DFT results

| compound | space group | case | functional | remark | result |
|---|---|---|---|---|---|
| Co1 Pd1 Pt2 | R$\bar{3}$m | (11$\bar{2}$0) surface plane, 6.8 Å film | DFT-r2SCAN | - | DOS within ~0.2 eV of E$_{F}$ 0.892 states/eV per atom; spin polarization near E$_{F}$ -37.87 %; highest spin moment of any atom 2.248 μB |
| ScNbB3 | Cmcm | (001) surface, 9.3 Å film | DFT-PBEsol | - | DOS within ~0.2 eV of E$_{F}$ 0.375 states/eV per atom |
| Ni3 Ru4 | - | (100)-oriented slab, about 8 Å thick ({221} on the underlying cubic axes), with Ir for the outermost Ru | DFT (LDA) | - | DOS within ~0.2 eV of E$_{F}$ 1.435 states/eV per atom |
| FeCoNi2 | P-3m1 | (11-20) surface, 3.7 Å film | DFT-PBEsol | - | DOS within ~0.2 eV of E$_{F}$ 1.430 states/eV per atom; spin polarization near E$_{F}$ -77.35 %; highest spin moment of any atom 2.919 μB |
| Rh2CoAl | P3m1 | (11-20) surface, 5.4 Å film | DFT-r2SCAN | - | DOS within ~0.2 eV of E$_{F}$ 0.801 states/eV per atom; spin polarization near E$_{F}$ -40.50 %; highest spin moment of any atom 2.067 μB |
| Mo1 Rh1 | P4/mmm | (110) surface plane, 7.7 Å film | MS0 | - | DOS within ~0.2 eV of E$_{F}$ 1.036 states/eV per atom |
| As2 La4 S1 Te1 | Imma | (110) surface plane, 6.1 Å film | DFT-r2SCAN | - | DOS within ~0.2 eV of E$_{F}$ 0.536 states/eV per atom |
| Ag5 Al1 | Cmmm | - | DFT (LDA) | - | DOS within ~0.2 eV of E$_{F}$ 0.294 states/eV per atom |
| Mg1 Rh1 Sc1 Zn1 | F$\bar{4}$3m | (110) surface plane, 6.8 Å film | DFT-HSE06 | - | DOS within ~0.2 eV of E$_{F}$ 0.595 states/eV per atom |
| SrMgZn2 | R-3m | (11-20) surface, 6.9 Å film | DFT-r2SCAN | - | DOS within ~0.2 eV of E$_{F}$ 0.726 states/eV per atom |
| Sb2 Sn1 Sr2 | P4/mbm | (100) surface plane, 8.2 Å film | DFT (LDA) | - | DOS within ~0.2 eV of E$_{F}$ 0.534 states/eV per atom |
| C1 N5 Nb2 Ti4 | C2/m | (100) surface plane, 9.1 Å film | DFT-HSE06 | - | DOS within ~0.2 eV of E$_{F}$ 0.338 states/eV per atom |
| Y2PtGa2 | - | (010) film, about 8 Å thick (on the ordered crystal's own axes), with Al for the outermost Ga | DFT-PBEsol | - | DOS within ~0.2 eV of E$_{F}$ 0.848 states/eV per atom |
| As2 Hf1 Mg1 | R$\bar{3}$m | (10$\bar{1}$0) surface plane, 4.4 Å film | DFT-PBEsol | - | DOS within ~0.2 eV of E$_{F}$ 0.366 states/eV per atom |
| Al1 In1 Mg1 | P4/nmm | (100) surface plane, 9.3 Å film | DFT-PBEsol | doubtful | DOS within ~0.2 eV of E$_{F}$ 0.456 states/eV per atom |
| Co1 Hf1 Ir1 Sc1 | F$\bar{4}$3m | - | DFT-HSE06 | - | DOS within ~0.2 eV of E$_{F}$ 0.230 states/eV per atom; spin polarization near E$_{F}$ 64.00 %; highest spin moment of any atom 1.710 μB |
| Nb2AuC | R3m | (11-20) surface, 7.8 Å film | DFT-r2SCAN | - | DOS within ~0.2 eV of E$_{F}$ 0.660 states/eV per atom |
| Ge2 Ni1 Sr1 | Cmcm | (001) surface plane, 8.3 Å film | DFT-r2SCAN | - | DOS within ~0.2 eV of E$_{F}$ 0.611 states/eV per atom |
| Au3 Pd4 Ta2 | C2/m | (001) surface plane, 16.3 Å film | r²SCAN+SOC | - | DOS within ~0.2 eV of E$_{F}$ 0.429 states/eV per atom |
| Au3 Zn1 | P$\bar{6}$m2 | (11$\bar{2}$0) surface plane, 4.4 Å film | DFT-r2SCAN | - | DOS within ~0.2 eV of E$_{F}$ 0.322 states/eV per atom |
| Al2 Au1 La1 Pt1 | P4/nmm | - | DFT (LDA) | - | DOS within ~0.2 eV of E$_{F}$ 0.650 states/eV per atom |
| Pd2In | Pnma | (010) surface, 4.2 Å film | DFT-HSE06 | doubtful: the cells may differ in a second way, such as a distortion that only some of them made, so their differences needn't come from the stated change | DOS within ~0.2 eV of E$_{F}$ 0.325 states/eV per atom |
| Cu2 Nb1 | I4/mmm | (100) surface plane, 8.1 Å film | r²SCAN+SOC | - | DOS within ~0.2 eV of E$_{F}$ 0.766 states/eV per atom |
| In1 Ru4 Sc5 | P4/mmm | (101) surface plane, 9.4 Å film | r²SCAN+SOC | - | DOS within ~0.2 eV of E$_{F}$ 0.772 states/eV per atom |